BaTa2F6 (P-31m) by HSE → unit cell dimension a 4.751 Å, unit-cell edge length c 6.892 Å, ρ 7.557 g cm⁻³, ⟨d_NN⟩ 2.240 Å, mean bond length at the Ta site for 6-fold coordination 2.199 Å
Be4CdS5 (I-4m2) by mBJ → effective mass of electrons 0.62 m_0
Bi4SeTe5 (R-3m) by optB86b-vdW → calculated energy band gap 0.32 eV
Au3Co2NiO6 (C2/m, no. 12) by r2SCAN+rVV10 (remark: not the ground state; doubtful: the cell and its end members may not have kept one structure) → ΔE_mix vs. R-3m AuCoO2 and R-3m AuNiO2 -5.332 meV per atom